DFT results

TaRhCoZn in I-4m2, neutral Ta vacancy, 32-atom cell; HSE06; DOS within ~0.4 eV of EF: 0.380 states/eV per atom
C₄CrNbTa₂ in R3m, W_Nb, 1/4 substitution; LDA; DOS within ~0.4 eV of EF: 0.453 states/eV per atom; spin polarization around the Fermi energy: 18.55 %; net μ_spin per cell: 6.685 μB; highest spin magnetic moment among all atomic sites: 1.903 μB
HfGa2-type Al₂Ti; optB88-vdW; DOS within ~0.4 eV of EF: 0.463 states/eV per atom
ordered Ta₀.₇₅Nb₀.₂₅W₂ in P3m1, neutral Nb_Ta (next to 8 W), 36 atoms/cell; HSE06; DOS within ~0.4 eV of EF: 0.429 states/eV per atom
ZrMoS2Te2 in P3m1, neutral S vacancy (next to 3 Mo), 24-atom cell; HSE06; DOS within ~0.4 eV of EF: 0.315 states/eV per atom
Mo₅Sb₄ in I4/m, Sn_Sb, 1/12 substitution; HSEsol; DOS within ~0.4 eV of EF: 0.422 states/eV per atom
ordered Hf₀.₁₂₅Zr₁.₈₇₅S in P3m1; HSE06; DOS within ~0.4 eV of EF: 0.347 states/eV per atom
MgIn2Ga2 in P4/mbm, Tl substituting for In, 1 in 12; HSE06; DOS within ~0.4 eV of EF: 0.390 states/eV per atom
ordered ScSe₀.₅S₀.₅ in R3m, neutral Cᵢ, 52 atoms/cell; LDA (remark: doubtful: the average over energy may be far from the value at the Fermi level itself, and can even change the other way); DOS within ~0.4 eV of EF: 0.350 states/eV per atom
AlFe₂₆ in Fm-3m; PBEsol (remark: doubtful); DOS within ~0.4 eV of EF: 1.373 states/eV per atom; spin polarization around the Fermi energy: 0.47 %; highest spin magnetic moment among all atomic sites: 1.308 μB
BGaRu₂ in P2₁/m, Si_Ga, 1/8 substitution; PBEsol; DOS within ~0.4 eV of EF: 0.428 states/eV per atom
ZrNbTe4 in P-3m1, neutral Te-on-Nb antisite, 24-atom cell; HISS; DOS within ~0.4 eV of EF: 0.325 states/eV per atom
ZrCoSi in Pnma; vdW-DF-cx; DOS within ~0.4 eV of EF: 0.710 states/eV per atom
Mo₆NbW in P4/mmm, Bi_W, 1/4 substitution; r²SCAN; DOS within ~0.4 eV of EF: 0.510 states/eV per atom
Mo₁₃Nb₃ in Amm2, Re_Mo (site 6 of 7), 1/26 substitution; r²SCAN; DOS within ~0.4 eV of EF: 0.522 states/eV per atom
CaGePt in Imm2, Al_Pt, 1/8 substitution; HISS; DOS within ~0.4 eV of EF: 0.217 states/eV per atom